Calculated properties

Q: What does r²SCAN+U give for CePaMoO<sub>6</sub> (P-31c, no. 163)?
A: The net magnetization is 0.27 T.

Task: estimate the r²SCAN result for Mg<sub>3</sub>Rh<sub>3</sub>Zn<sub>2</sub>B (P-62m, no. 189).
Answer: unscreened Drude plasma frequency ħω_p 3.99 eV, ħω of the lowest plasmon 14.93 eV, solar absorptance of an opaque sample 46 %, VLT (10 nm film) 26 %, width of the photon-energy range with hyperbolic dispersion 0.00 eV and avg. Im ε<sub>inter</sub> for λ from 800 to 2500 nm 26

Task: estimate the r²SCAN result for NbCu<sub>2</sub>Zn (P4/mmm, no. 123).
Answer: spectral reflectance R(λ) at 450 nm 51 %, spectral reflectance R(λ) at 550 nm 47 %, spectral reflectance R(λ) at 633 nm 58 % and spectral reflectance R(λ) at 650 nm 60 %

Q: What does r²SCAN+rVV10 give for Cs<sub>3</sub>RbAu<sub>2</sub>As<sub>2</sub> (Pm, no. 6)?
A: The DOS effective mass m<sub>d</sub>* of the conduction band is 0.40 mₑ, the effective density of states in the conduction band at 300 K is 6.3e+18 cm⁻³, the energy of the next conduction band above the lowest one is 0.77 eV, the hole effective mass m<sub>p</sub>* is 1.5 mₑ, the hole DOS effective mass is 1.5 mₑ and the hole effective density of states (Nv) at 300 K is 4.5e+19 cm⁻³.